Simulation summary

[DFT (r2SCAN)] Cs3LiSi4 [P63mc]: volume = 39 Å³/atom
[DFT (r2SCAN)] Rb3SrIO6 [C2/c]: magnetic moment = 0.0 μB/atom